Computed values

With PBE+D3(BJ), we obtain for CdMgBr2I2 [Pmm2] a density of 4.257 g/cm³, a mean distance to the nearest neighbour of 2.649 Å, a lattice constant a of 4.222 Å, a lattice constant b of 4.232 Å, a lattice constant c of 12.01 Å and a mean distance from the Mg site to its 4 nearest neighbours of 2.633 Å. Calculations on SnP3 [R-3m] with DFT-PBEsol (remark: doubtful: it includes the strain energy of another functional's geometry) yield an energy of formation of -0.05 eV per atom. With HSE06@PBE, we obtain for orthorhombic As6 Ga8 P1 Sb1 [Pmm2, orthorhombic] (+2% (001) biaxial strain, out-of-plane dimension fixed) a theoretical band gap of 0.77 eV. Calculations on monoclinic ordered NbAs₀.₇₅P₀.₂₅ [C2, monoclinic] (biaxially strained by +1.6% in the (010) plane) with DFT-r2SCAN yield a lattice constant a of 4.926 Å, a lattice constant b of 11.51 Å, a lattice constant c of 4.927 Å, a density of 7.460 g/cm³, a mean distance to the nearest neighbour of 2.599 Å and a shortest distance from Nb to its first shell of neighbours of 2.566 Å. With PET-OMat-S (machine-learned potential), we obtain for antifluorite diiridium phosphide a lowest optical phonon at the zone centre (negative if imaginary) of 172.3 cm⁻¹. With rev-vdW-DF2, we obtain for rhombohedral B2 N1 P1 [R3m, rhombohedral] (ε_[0001] = +2.4%, uniaxial) an energy relative to the unstrained cell of 8.786 meV/atom and a uniaxial stress, positive in tension of 12.97 GPa. Calculations on Sb4Te2Se [R-3m] with DFT-PBE (remark: doubtful: it includes the strain energy of another functional's geometry) yield an energy of formation of -0.11 eV per atom. Calculations on cubic scandium monotelluride (ScTe) [Fm3̄m, cubic] (constrained to the ScSe lattice) with LDA+SOC (remark: without LO-TO splitting) yield a top optical phonon of 325 cm⁻¹. With MACE-MPA-0 (machine-learned potential), we obtain for hexagonal Hf1 Mo2 N3 [P6̄m2, hexagonal] an elastic constant C44 of 148.6 GPa, a Poisson's ratio (Hill average) of 0.298, a longitudinal speed of sound in a polycrystal of 7.047 km/s, a transverse speed of sound in a polycrystal of 3.781 km/s and an elastic Debye temperature of 570.0 K. With rSCAN, we obtain for tetragonal O2 Sc2 Te1 [I4/mmm, tetragonal] a theoretical smallest direct gap of 1.994 eV. With DFT-r2SCAN, we obtain for triclinic Co2 O8 P2 Sr1 [P1̄, triclinic] a largest spin moment on one atom of 2.680 μB. Calculations on Fe2Pt3Ni3 [C2/m] (-1% biaxial strain in the (001) plane) with DFT-PBE yield a net moment of 1.06 μB per atom. Calculations on Ga2TeSe [P3m1] (P3m1 order with 10% unlike pairs) with PBE+D3(BJ) yield a lattice constant a of 3.937 Å, a lattice constant c of 16.13 Å, a density of 5.308 g/cm³ and a mean distance to the nearest neighbour of 2.512 Å. Calculations on rhombohedral ordered PbS₀.₇₅Se₀.₂₅ [R3̄m, rhombohedral] (-2.4% [0001] uniaxial strain, lateral dimensions fixed) with DFT (LDA) yield an energy relative to the unstrained cell of 4.013 meV/atom and a uniaxial stress, positive in tension of -2.204 GPa. With DFT-PBE, we obtain for C14 HfFe2 [P63/mmc] (at 5 GPa) a volume of 13.7 Å³ per atom. With HSEsol, we obtain for tetragonal Cs2 Ni1 O2 [I4/mmm, tetragonal] (biaxially strained by -2.4% in the (001) plane) a theoretical band gap of 3.79 eV. With DFT-PBE, we obtain for rhombohedral ordered Cs₀.₅Na₀.₅H [R3̄m, rhombohedral] (remark: doubtful) a hole mass (harmonic mean over directions) of 0.801 m_e. With DFT-r2SCAN, we obtain for rhombohedral ordered AlP₀.₆Sb₀.₄ [R3m, rhombohedral] a volume of 23.9 Å³ per atom. With DFT (LDA), we obtain for L10 AuCu [P4/mmm, tetragonal] (biaxially strained by -0.5% in the (001) plane) (remark: without LO-TO splitting) a top optical phonon of 211 cm⁻¹. Calculations on triclinic Ba1 Fe4 O7 Y1 [P1, triclinic] with PBE+U yield an energy of formation of -2.26 eV per atom. With DFT (LDA), we obtain for monoclinic Co1 Ni3 Si4 [Pm, monoclinic] a density of states within about 0.2 eV of the Fermi level of 0.291 states/eV per atom. With HSE06@PBE, we obtain for a 2D sheet of Bi2 O1 Te2 a theoretical band gap of 1.02 eV. With DFT-PBE, we obtain for tetragonal Cs2 Nb1 O6 Ta1 [P4/mmm, tetragonal] (remark: doubtful) a hole mass (harmonic mean over directions) of 1.439 m_e. With DFT-PBEsol, we obtain for Pd12Sn3Sb [Pmm2] a density of states within about 0.4 eV of the Fermi level of 0.436 states/eV per atom.